optB88-vdW//rev-vdW-DF2 run on surface reaction Al(CH3)2Cl(ads) → Al(CH3)Cl(ads) + CH3(ads) on Al/Ir-terminated IrAl(110) with preadsorbed Ir at a coverage of 15.6 nm⁻², lateral cell area: 1.02 nm² (remark: the same calculation in rev-vdW-DF2 missed its lab check on clean surfaces' barriers; a bond is so stretched that an adsorbate may be little more than its pieces; an adsorbed state may be short-lived; it may split as it lands; further bonds break past the saddle) finished: intrinsic activation energy of the surface step, from the adsorbed reactant = 0.09 eV
r2SCAN with HSE06 band edges run on Al7BN8 in Cm, Fe interstitial (Fe_i), chemically ordered alloy (remark: a lower state may be missing; less sure for a partly filled d or f shell; the host's gap may be too narrow) finished: trap level Et − Ev (2-/-) = 4.49 eV, trap depth Ec − Et (2-/-) = 0.59 eV
RPBE on rescaled r2SCAN geometries run on NbSi2 in P6_222, P bound to the Nb vacancy, V_Nb-trapped P, 4 Nb/9 Si coordination, host Si relaxed away from lattice sites, V_Nb formation counted, referenced to P2(g) and pure Nb (remark: not checked against measurements) finished: dissolution energy neglecting zero-point vibrations = 3.58 eV, zero-point-corrected dissolution energy (zero-point term from r²SCAN) = 3.61 eV
HISS run on 3C-GaP, interstitial Ga (Ga_i), total magnetic moment 0 μB for q = +1 and 1 μB for q = 0 (remark: one charge is never the lowest (negative U); one vibration describes it poorly; such values missed their lab check) finished: Huang–Rhys factor S for relaxation in charge state +1 from the geometry of charge state 0 = 55, accepting-mode phonon energy ħΩ for charge state +1, along the +1/0 configuration coordinate = 19 meV, accepting-mode phonon energy ħΩ for charge state 0, along the +1/0 configuration coordinate = 12 meV, emission FWHM at 0 K for hole capture in charge state 0 = 0.14 eV
HSE06 on r2SCAN geometries run on In-Ga-Zn oxide (amorphous, 1:2:1 metal atomic ratio), O atom (bonded to 2 Ga and 1 Zn at 1.85 to 1.97 Å), defect-free, melt-quenched sample 6 (remark: such values missed their lab check; a learned potential made the glass) finished: ¹⁷O C_Q = 5.70 MHz
binary-encounter-Bethe (BEB) theory on G0W0 levels//ωB97X-D3(BJ) run on gaseous Sb(OH), name: hydroxoantimony (remark: not checked against measurements) finished: E(σ_max) for electron-impact ionization = 62 eV
DD-r2SCAN run on rutile (TiO2), substitutional Tc on the Ti site (TcTi), total magnetic moment 1 μB for q = +2 and 2 μB for q = +1 (remark: depends on the cell's size) finished: ΔQ (+2/+1) = 2.11 amu^½ Å, peak atomic displacement for the +2/+1 charge-state pair = 0.11 angstrom
r²SCAN run on GaN in F-43m, stretched along [111], otherwise unconstrained finished: deformation energy ΔE at 13.6% strain in tension = 202.4 meV/atom, deformation energy ΔE at 15% strain in tension = 235.7 meV/atom, deformation energy ΔE at 17.5% strain in tension = 289.9 meV/atom
HSE06 run on diamond cubic Si in Fd-3m, substitutional Pt neighboring the F interstitial (Pt_Si–F_i), net magnetization 0 μB (q = +1), 1 μB (q = 0), metastable geometry for q = 0 (remark: it has rearranged away from the named sites) finished: trap level Et − Ev (0/+) = 0.87 eV, trap depth Ec − Et (0/+) = 0.27 eV
r2SCAN ΔSCF on HSE06 geometries run on amorphous InGaZnO4 capped with amorphous SiO2, Ga atom (bonded to 5 O at 1.80 to 2.19 Å; 4.1 Å from the defect's centre; 0.9 Å into the amorphous InGaZnO4 from the interface) at C on O's site with added H (charge +7; 4.5 Å into the amorphous InGaZnO4 from the interface) in a stack (remark: atoms' shifts narrowly missed their lab check; one small model of the interface; includes a wider rearrangement of the stack; an unsure alignment; atoms move off their sites) finished: Ga 2p binding energy shift with respect to the same atom without the defect = 1.46 eV
r2SCAN on HSE06 geometries run on rock-salt MgO, substitutional Ga on the Mg site neighboring substitutional Ga on the Mg site (GaMg–GaMg), charge +1, spin 1/2, about C2v symmetry, nucleus: O with 1 Ga at 2.04 Å and 5 Mg at 2.11 to 2.19 Å, 4.74 Å from the atom with the most spin, mean of 2 alike (remark: this charge is never the stable one) finished: ¹⁷O quadrupolar coupling constant CQ = -2.48 MHz, atomic spin population (Voronoi partitioning) = 0.005 electrons
PBEsol run on 2H-MoS2, substitutional O on the S site neighboring substitutional O on the S site (OS–OS), 2H polytype, at the measured lattice, charge 0, D3h symmetry, local vibrational mode: the 3rd highest of 4, shared by the defect's O and O, 2-fold degenerate (remark: may lie within the host's longitudinal optical band) finished: ν_harm = 484 cm⁻¹
r2SCAN on HSE06 geometries run on rutile GeO2 in P42/mnm, Cd on Ge's site, charge 0, spin 1, about D2h symmetry, nucleus: O with 2 Ge at 1.84 Å and 1 Cd at 2.04 Å, 2.04 Å from the atom with the most spin, mean of 2 alike finished: ¹⁷O quadrupolar coupling constant CQ = 8.73 MHz, atomic spin population (Voronoi partitioning) = 0.188 electrons
rev-vdW-DF2 run on Ru(C2H5)Cp(CO)2 adsorbed on Ru(10-15) precovered with 8.9 CO per nm², 1.69 nm² cell finished: shortest bond between an Ru atom of the adsorbate and an Ru atom of the surface = 2.67 angstrom, d(C_ads–Ru_surf), shortest = 2.12 angstrom, d(O_ads–Ru_surf), shortest = 2.17 angstrom, max. Ru-C bond length (adsorbate) = 2.31 angstrom, longest C–C bond in the adsorbed species = 1.51 angstrom, max. C-O bond length (adsorbate) = 1.27 angstrom
HISS run on HfZrO4 in Pc, substitutional Si on the Hf site neighboring the O vacancy (SiHf–VO), on the O sublattice with 2 Hf and 1 Zr neighbours, average bond length 2.11 Å, total magnetization 1 μB for q = -1 and 0 μB for q = -2 (remark: it has rearranged away from the named sites; the host also self-traps holes; such values missed their lab check) finished: vertical luminescence energy for valence-band hole capture, initial defect charge -2 = 4.47 eV
optB86b-vdW run on R-stacked bilayer H-WTe2 in the AbA BcB configuration, site order: bottom to top, uppercase = anion (remark: not checked against measurements; sensitive to the choice of valence shells) finished: van der Waals gap (distance between facing atomic planes) = 3.471 angstrom
optB86b-vdW on r2SCAN geometries run on RhAl in Pm-3m, V migration by the vacancy mechanism, on Rh's site, paired with a vacancy of Rh (remark: not checked against measurements; an upper bound; activation energies built on it missed their lab check) finished: Em (3D) = 3.38 eV, peak energy of the highest impurity–vacancy exchange step, measured from the most strongly bound impurity–vacancy pair = 3.15 eV
PBEsol run on low-cristobalite SiO2(101) (single-silanol coverage: 4.9 nm⁻²), band of the O-H stretch of OH bonded to Si (one mode per cell) at the reacting site before the step Hf-O-H* + ZrCl4 → Hf-O-ZrCl3* + HCl (earlier: HfCl4 binds at O-H and loses Cl as HCl, then H2O replaces the grafted group's Cl with OH, releasing HCl (three times)), A_cell = 1.6 nm² (remark: such values missed their lab check in r2SCAN+rVV10) finished: ν̃_harm = 3670 cm⁻¹
r²SCAN run on In-Ga-Zn oxide (amorphous, 1:1:4 metal atomic ratio), O atom (bonded to 1 Ga and 3 Zn; 2.96 Å from the defect) at an O vacancy with one H 4.2 Å away (charge -1; as H on metal; the missing O was bonded to 1 In and 3 Zn; the metals nearest to the vacant site are Ga at 1.5 Å, In at 1.8 Å, Zn at 2.5 Å, Zn at 2.6 Å and Zn at 3.3 Å) (remark: such values missed their lab check; a learned potential made the glass; metals trap two of the electrons, and in HSE06 such forms are almost never as stable as charge +1; the sign means little, as η is near 1) finished: ¹⁷O C_Q = -3.02 MHz, asymmetry parameter η of the electric field gradient tensor = 0.99
ωB97M-V/SMD//B3LYP-D4 run on cleavage of the Si–O bond by H3PO4 in water for the Si(OH)F2-OSiH3 cluster model of SiO2, +1 explicit H2O, [etchant] = 1 M, associative route (remark: this method missed its lab check; in ωB97M-V/SMD it lies below a neighboring minimum, so is no barrier from that side) finished: Gibbs free energy of the first transition state (Si-O bond formation) relative to the separated reactants at 25 °C = 26.9 kJ/mol, ΔG(separated reactants → TS2) at 25 °C (H transfer) = 50.2 kJ/mol
optB86b-vdW run on bilayer of PtSSe (Se-Pt-S from the bottom) on H-MoTe2 midway between AbA BaC and AbA CbA stacking, stacking listed bottom to top, anions in uppercase, layers strained to a common in-plane lattice constant (remark: not checked against measurements) finished: out-of-plane potential difference (top minus bottom, in vacuum) = -853.2 mV
HSE06 (relaxed in HSE06) run on H at an interstitial site in amorphous In-Si oxide (In:Si = 5:1 at. ratio), mean of the samples (remark: a learned potential made the glass; the activation energy is too high, to judge by measurements on In-Ga-Zn oxides) finished: percolation barrier for migration, referenced to the deepest site, charge +1 = 1.38 eV
PBEsol on r2SCAN+rVV10 geometries run on a shorted capacitor of polar (Pca21) ZrO2 (111) between Ru(0001) electrodes, 6 cation planes thick, hcp Ru strained to fit the film, abrupt single-domain model, polarization counted from cubic fluorite, with 1/2 O removed and 1/2 F added for each outermost cation at its top interface, polarized away from the top interface (remark: the same calculation in HSE06 missed its lab check) finished: n-type SBH (polarization away from the interface) = 1.17 eV, electron Schottky barrier height with polarization pointing toward the interface = 1.59 eV, hole Schottky barrier height with polarization pointing away from the interface = 2.64 eV, p-type Schottky barrier with polarisation pointing towards the interface = 2.22 eV
PBEsol run on Zr diffusion along the coincidence interface of Cu(001) with TiN(001), matched at 13:9 surface cells, rotated by 33.7°, TiN strained by 1.5% and 1.5% (remark: the same calculation in r2SCAN missed its lab check; an idealized interface) finished: vacancy-mediated migration barrier of substitutional Zr on Cu sites along [110], as an Zr–vacancy pair = 1.87 eV, vacancy-mediated migration barrier of substitutional Zr on Cu sites along [-110], as an Zr–vacancy pair = 1.87 eV
rev-vdW-DF2 run on H abstraction from adsorbed HMe-amd, leaving Me-amd* and H*, on the (110) surface of Al/Ru-terminated RuAl, HMe-amd: N,N'-dimethylacetamidine, Me-amd: N,N'-dimethylacetamidinate finished: N-H separation at the saddle point for the dissociating bond = 1.41 angstrom, rigid-slab imaginary frequency at the first-order saddle point, given as a positive number = 1094 cm⁻¹, Bader charge on the adsorbate in the transition state (net) = -0.31 e, zero-point vibrational energy correction to the forward reaction barrier = -0.18 eV
r2SCAN with a full core hole run on amorphous In-Ga-Zn oxide (In:Ga:Zn = 2:3:1), O atom (neighbours Ga at 1.83 Å (which has 4 O), Ga at 1.99 Å (5 O), In at 2.18 Å (6 O)), defect-free, quenched sample 7, 1 eV broadening, energy scale calibrated to ZnO's measured peak (remark: such values missed their lab check; a learned potential made the glass) finished: rising-edge energy at 0.25 Mb in the O K-edge absorption spectrum = 532.03 eV, centre of gravity of the oxygen K-edge X-ray absorption spectrum over 528–548 eV = 538.71 eV, energy position of peak 1 of 4 in the O K-edge X-ray absorption near-edge structure = 534.5 eV, E_peak (O K-edge XAS, 2nd of 4 peaks) = 538.5 eV, hν at O K-edge XAS peak 3 of 4 = 540.1 eV, position of the 4th of 4 absorption peaks at the O K edge = 546.4 eV
r2SCAN+rVV10 run on N_O at the 180° domain wall on (010) in polar orthorhombic ZrO2 (space group Pca2_1), same tetragonal distortion in both domains, no polar-layer offset, q = -1, defect at nonpolar parent coordinates (0.25, 0.25, 0.25), 4-coordinate O site, 54 Å² of DW per defect, DW motion without O leaving its cation tetrahedron (remark: not checked against measurements; uncorrected for its images' field, which can attract the wall) finished: activation energy of the single wall step that crosses the defect, taken in the easier direction = 0.275 eV, harder-direction activation barrier for a domain-wall step across the defect = 0.276 eV, overall energy barrier for the domain wall to pass the defect, easier direction = 0.318 eV, overall migration barrier of the domain wall past the defect in the harder direction = 0.320 eV
HSE06 on r2SCAN geometries run on amorphous indium-gallium oxide (1:2 In:Ga), O atom (bonded to 1 In and 2 Ga; 3.81 Å from the defect) at an O vacancy (charge +2; the missing O was bonded to 1 In and 2 Ga; nearest metals Ga at 2.0 Å, Ga at 2.1 Å, In at 2.2 Å, Ga at 3.3 Å and Ga at 3.5 Å) (remark: such values missed their lab check; a learned potential made the glass) finished: ¹⁷O C_Q = 5.06 MHz
PBEsol ΔSCF on r2SCAN+rVV10 geometries run on hydroxylated α-Al2O3(0001), with 15.3 bridging OH per nm², O atom (in C4H10O2Sb; bonded to C and Sb; accepting an H bond from O; one of 2 alike) of the adsorbed product of the step O-H* + Sb(OEt)3 → O-Sb(OEt)2* + EtOH, coverage 0.73 per nm² (remark: not checked against measurements; the product may have lower forms; less sure, as electrons probably drifted into a level that the hole pulls down) finished: core-level O 1s binding-energy shift (relative to O bonded to C and Sb in gaseous Sb(OEt)3) = -1.54 eV
RPBE//rev-vdW-DF2 run on reaction Al(N(CH3)2)3* + ZrCpCl3* → Al(N(CH3)2)3Cl* + ZrCpCl2* on Al-terminated D023-ZrAl3(110) (remark: this method puts whole depositions too far uphill) finished: reaction energy E_rxn, non-interacting separate adsorbates = -0.04 eV
r²SCAN run on amorphous indium-gallium oxide (2:1 In:Ga), O atom (bonded to 2 In and 1 Ga; 3.70 Å from the defect) at an O vacancy holding one H (charge -1; as H on metal; the missing O was bonded to 4 In; nearest metals In at 2.1 Å, In at 2.2 Å, In at 2.3 Å, In at 2.4 Å and Ga at 2.7 Å) (remark: not checked against measurements; a learned potential made the glass; it may ionize in a larger cell; metals trap two of the electrons, and in HSE06 such forms are almost never as stable as charge +1; without the cell's charged background, about 0.2 eV higher per unit of positive charge; with the core hole its sign may differ) finished: ΔEB(O 1s, initial state) with respect to the pristine-film O average = 0.15 eV, initial-state ΔBE(O 1s) vs. the same atom without the defect = 0.17 eV
r²SCAN run on VN in P-6m2, dissolved Os, rich limits set by the pure elements or spontaneous vacancies, ignoring other compounds (remark: not checked against measurements) finished: activation energy for interstitial diffusion at equilibrium under V-rich conditions, referenced to the most stable site = 10.54 eV, activation energy for interstitial diffusion at equilibrium under N-rich conditions, referenced to the most stable site = 13.25 eV